Computed values

trigonal ordered Mg$_{0.5}$Zn$_{0.5}$O in P3m1, No. 156 was studied in DFT-PBE, where its hole effective mass (harmonic mean over directions) equals 1.049 m_e.

Within DFT-PBE, monoclinic ordered ScTa$_{0.5}$Nb$_{0.5}$O$_4$ in P2, No. 3 (+2.25% shear, axes [010] and [100]) (remark: doubtful) is found to have a hole effective mass (harmonic mean over directions) of 2.778 m_e.

Within optB88-vdW, monoclinic HfPtS$_4$ in P2/m, No. 10 (biaxial ε$_∥$ = +0.8%, (001) plane) is found to have a hole effective mass (harmonic mean over directions) of 0.589 m_e, an E$_{strained}$ − E$_{unstrained}$ of 0.884 meV atom⁻¹ and an average of the two in-plane principal stresses (tension taken as positive) of 0.846 GPa.

HgZn5STe5 in P3m1 was studied in DFT (r2SCAN) (remark: doubtful: the gap is so narrow that the bands may be inverted), where its hole effective mass (harmonic mean over directions) equals 0.255 m_e.

tetragonal ordered Cd$_{0.5}$Zn$_{0.5}$Te in P$\bar{4}$m2, No. 115 (uniaxial [001] strain of +0.8%) was studied in DFT-PBEsol, where its hole effective mass (harmonic mean over directions) equals 0.159 m_e, its E$_{strained}$ − E$_{unstrained}$ equals 0.198 meV atom⁻¹ and its uniaxial stress (+ tensile, − compressive) equals 0.269 GPa.

trigonal GeSi$_2$ in P$\bar{3}$m1, No. 164 (uniaxial [1$\bar{1}$00] strain of -1.2%) was studied in rSCAN, where its hole effective mass (harmonic mean over directions) equals 0.178 m_e, its E$_{strained}$ − E$_{unstrained}$ equals 1.578 meV atom⁻¹ and its uniaxial stress (+ tensile, − compressive) equals -1.994 GPa.

Within DFT (r2SCAN), an ultrathin sheet of ordered In$_{0.5}$Ga$_{0.5}$S (-1% equibiaxial in-plane strain) (remark: doubtful) is found to have a hole effective mass (harmonic mean over directions) of 2.688 m_e.

Within DFT-PBE, trigonal ordered Cd$_{0.75}$Zn$_{0.25}$S in P3m1, No. 156 (biaxial ε$_∥$ = -2.4%, (0001) plane) is found to have a hole effective mass (harmonic mean over directions) of 0.360 m_e, an E$_{strained}$ − E$_{unstrained}$ of 8.481 meV atom⁻¹ and an average of the two in-plane principal stresses (tension taken as positive) of -2.350 GPa.